Within DFT-PBEsol, Br substituting for Se in Cu2HgSnSe2Te2 (C2) (1 in 8) is found to have a DOS within ~0.4 eV of EF of 0.200 states/eV per atom.